According to PBE, W2Ni3B5 (No. 44) has a unit cell dimension a of 2.889 Å, a b-axis length of 14.85 Å and a c of 4.571 Å.
At the PBEsol level, BaSrZr2O6 (R3m) (+0.75% biaxial strain in the (0001) plane) shows a unit cell dimension a of 5.922 Å, a c of 14.35 Å, a mass per unit volume of 5.752 g cm⁻³, an average nearest-neighbor distance ⟨dNN⟩ of 2.216 Å, a shortest center-to-vertex distance in the Zr coordination polyhedron of 2.066 Å and a largest Zr–ligand distance in the first coordination shell of 2.109 Å.
According to PBEsol, Ga3ScAl2N6 (No. 157) (+0.5% isotropic strain within the (0001) plane) has a unit cell dimension a of 5.611 Å, a c of 5.086 Å, a mass per unit volume of 4.695 g cm⁻³, an average nearest-neighbor distance ⟨dNN⟩ of 1.932 Å, a shortest center-to-vertex distance in the Al coordination polyhedron of 1.887 Å and a largest Al–ligand distance in the first coordination shell of 1.903 Å.
At the rev-vdW-DF2 level, ScGe2SbTe5 (No. 156) (-1% isotropic strain within the (0001) plane) shows a unit cell dimension a of 4.172 Å, a c of 17.20 Å, a mass per unit volume of 6.085 g cm⁻³, an average nearest-neighbor distance ⟨dNN⟩ of 2.921 Å, a shortest center-to-vertex distance in the Sc coordination polyhedron of 2.878 Å and a largest Sc–ligand distance in the first coordination shell of 3.005 Å.
At the r²SCAN level, ordered In1.5Al0.5BP3 (No. 8) (at p = 2.5 GPa) shows a unit cell dimension a of 14.33 Å, a b-axis length of 3.705 Å, a c of 8.952 Å, a mass per unit volume of 4.209 g cm⁻³, an average nearest-neighbor distance ⟨dNN⟩ of 2.168 Å and an avg. 1NN shell distance (P site) of 2.095 Å.
According to PBE, ordered Ta0.5Nb0.5C (No. 8) has a unit cell dimension a of 10.50 Å, a b-axis length of 3.169 Å, a c of 8.936 Å, a mass per unit volume of 11.02 g cm⁻³, an average nearest-neighbor distance ⟨dNN⟩ of 2.227 Å and a conventional unit cell angle β of 115.2 degrees.
According to PBEsol, Co8GeSi7 (R3) has a unit cell dimension a of 6.229 Å, a c of 15.31 Å, a mass per unit volume of 7.171 g cm⁻³, an average nearest-neighbor distance ⟨dNN⟩ of 2.300 Å, a shortest center-to-vertex distance in the Ge coordination polyhedron of 2.336 Å and a largest Ge–ligand distance in the first coordination shell of 2.743 Å.
According to PBE, MnFeNi2 (No. 12) (under uniaxial strain of +1% in the [100] direction) (remark: not the ground state) has a unit cell dimension a of 8.488 Å, a b-axis length of 2.504 Å, a c of 4.334 Å, a mass per unit volume of 8.359 g cm⁻³, an average nearest-neighbor distance ⟨dNN⟩ of 2.499 Å and a shortest center-to-vertex distance in the Mn coordination polyhedron of 2.503 Å.
According to PBE+D3(BJ), CrI2 (No. 4) has a unit cell dimension a of 3.868 Å, a b-axis length of 13.31 Å, a c of 4.124 Å, a mass per unit volume of 5.388 g cm⁻³, an average nearest-neighbor distance ⟨dNN⟩ of 2.726 Å and a conventional unit cell angle β of 117.4 degrees. When CrI2 (monoclinic, C2/m) is measured, the density is 5.196 g/cm³.
According to PBEsol, Ag2In2Si (Cm) (at 16 GPa) has a unit cell dimension a of 9.232 Å, a b-axis length of 3.989 Å, a c of 6.482 Å, a mass per unit volume of 9.402 g cm⁻³, an average nearest-neighbor distance ⟨dNN⟩ of 2.783 Å and a shortest center-to-vertex distance in the In coordination polyhedron of 2.797 Å.
According to PBE, Al5P2As3 (R3m) (+1% biaxial strain in the (0001) plane) has a unit cell dimension a of 4.027 Å, a c of 48.62 Å, a mass per unit volume of 3.076 g cm⁻³, an average nearest-neighbor distance ⟨dNN⟩ of 2.432 Å, a shortest center-to-vertex distance in the As coordination polyhedron of 2.472 Å and a largest As–ligand distance in the first coordination shell of 2.481 Å.
According to PBEsol, Co4InBi (No. 187) (at p = 12 GPa) has a unit cell dimension a of 4.213 Å, a c of 5.079 Å, a mass per unit volume of 11.90 g cm⁻³, an average nearest-neighbor distance ⟨dNN⟩ of 2.436 Å, a largest Co–ligand distance in the first coordination shell of 2.767 Å and a (V − V0)/V0 of -6.998 %.
According to PBEsol, AgCuO4 (No. 38) has a unit cell dimension a of 4.290 Å, a b-axis length of 2.932 Å, a c of 9.944 Å, a mass per unit volume of 6.251 g cm⁻³ and an average nearest-neighbor distance ⟨dNN⟩ of 1.953 Å.
According to LDA, Cs2PbSnI6 (Pmc21) (+1.5% biaxial strain in the (001) plane) has a unit cell dimension a of 4.723 Å, a b-axis length of 17.49 Å, a c of 9.989 Å, a mass per unit volume of 5.444 g cm⁻³, an average nearest-neighbor distance ⟨dNN⟩ of 3.237 Å and a shortest center-to-vertex distance in the Pb coordination polyhedron of 3.057 Å.
At the PBE+D3(BJ) level, 1T-PtSe2 (P-3m1) shows a unit cell dimension a of 3.772 Å, a c of 4.818 Å, a mass per unit volume of 9.877 g cm⁻³ and an average nearest-neighbor distance ⟨dNN⟩ of 2.526 Å. As measured, PtSe2 (P-3m1) has a = 3.724, c = 5.062 Å (trigonal, C6) and a density of 9.53 g/cm³.
At the LDA level, ordered W0.75Mo0.25O3 (No. 107) shows a unit cell dimension a of 7.495 Å, a c of 7.776 Å, a mass per unit volume of 6.382 g cm⁻³ and an average nearest-neighbor distance ⟨dNN⟩ of 1.823 Å.